Q: What does DFT (r2SCAN) give for a neutral Cu monovacancy in CuGeF6 in P-1, no. 2 (32-atom cell)?
A: The net spin magnetic moment per cell is 5 μ_B and the maximum local spin moment is 1.204 μ_B.

Task: estimate the r²SCAN+D3(BJ)-ATM result for P at the O position (site 3 of 4) in Cu2SO5 in C2/m, no. 12 (1 in 20).
Answer: net spin magnetic moment per cell 5 μ_B and maximum local spin moment 0.693 μ_B

Task: estimate the MVS result for a neutral H vacancy (site 3 of 4) in AgCN4H4 in P-1 (40-atom cell).
Answer: net spin magnetic moment per cell 1.009 μ_B

Q: What does N12 give for Zr at the vanadium position in magnesium copper vanadium oxide (MgCuVO4) in Cmcm, no. 63 (1 in 4)?
A: The net spin magnetic moment per cell is 1 μ_B and the maximum local spin moment is 0.222 μ_B.

Task: estimate the DFT (r2SCAN) result for a neutral O monovacancy (site 3 of 4) in magnesium zirconium niobium oxide (MgZrNb2O8) in P2, no. 3 (48-atom cell) (remark: doubtful: two programs disagree under PBEsol).
Answer: net spin magnetic moment per cell 2 μ_B

Q: What does DFT (r2SCAN) give for a neutral Pd monovacancy (site 3 of 5) in V-Cr-Pd compound VCrPd14 in P4/mmm, no. 123 (32-atom cell) (remark: doubtful)?
A: The net spin magnetic moment per cell is 7.574 μ_B.

Task: estimate the MS0 result for a neutral In monovacancy (site 3 of 6) in In6N5As in P3m1, no. 156 (36-atom cell) (remark: doubtful: the moment doesn't fit the electron count, so bands are partly filled on this k-mesh).
Answer: net spin magnetic moment per cell 1.375 μ_B and maximum local spin moment 0.385 μ_B

Q: What does AM05 give for a neutral Ge-on-Sr antisite in melilite-type Sr2MnGe2O7 (48-atom cell)?
A: The net spin magnetic moment per cell is 20 μ_B and the maximum local spin moment is 4.455 μ_B.

Q: What does HISS give for Er at the Al position (site 2 of 5) in Ga3Al5N7P in P3m1, no. 156 (1 in 15) (remark: doubtful)?
A: The net spin magnetic moment per cell is 3.222 μ_B and the maximum local spin moment is 2.960 μ_B.

Task: estimate the WC result for Ag at the Ta position in potassium tantalum oxide (KTaO3) in Pm-3m, no. 221 (25% Ag) (remark: doubtful: the moment doesn't fit the electron count, so bands are partly filled on this k-mesh).
Answer: net spin magnetic moment per cell 0.712 μ_B and maximum local spin moment 0.090 μ_B

Q: What does HLE16 give for Ir substituting for Ga in InGaZnO4 in R3m (1 in 4)?
A: The net spin magnetic moment per cell is 1.999 μ_B.

Q: What does r²SCAN+rVV10 give for a neutral Pt vacancy (site 4 of 5) in MnPt14Pd in P4/mmm (32-atom cell) (remark: doubtful)?
A: The net spin magnetic moment per cell is 9.667 μ_B.